Calculated properties

Rh2PdSn4 in R-3m; r2SCAN; ρλ product along the least favorable axis 29.8 ×10⁻¹⁶ Ω m²
Rb2RuCl6 in Fm-3m; r²SCAN+rVV10; minimum Ru–Cl interatomic distance 2.34 Å; minimum Rb–Cl interatomic distance 3.47 Å
tetragonal V3Cr2Au in P4/mmm, tetragonal; r2SCAN; site-averaged Cr spin moment (incl. induced contributions) 1.84 μ_B
Au3In2Ga in Cmcm; r2SCAN; minimum Au–Ga interatomic distance 2.64 Å; minimum Au–In interatomic distance 2.84 Å